DFT results

homogeneous gas-phase protolytic reaction between WBr₅ and N₂H₄ producing W(NH₂NH)Br₄ and HBr / ωB97X-D3(BJ) / W-N distance (new bond in the first product) 1.96 Å / W-N Mayer bond order (new bond in the first product) 1.63 / Hirshfeld charge on the W in the first product 0.43 e / H-Br distance (new bond in the second product) 1.42 Å / H-Br Mayer bond order (new bond in the second product) 0.99